First-principles data

Compound, Symmetry, Theory, Result
LiCuO2, R-3m, r²SCAN+U+rVV10, ρ 5.03 g/cm³; formation energy with respect to competing phases -36 meV atom⁻¹
TaCuSi, P4/nmm, r²SCAN, ρ 10.96 g/cm³; formation energy with respect to competing phases -8 meV atom⁻¹; cohesive energy 5.95 eV per atom; Fermi-level density of states 0.15 per eV per atom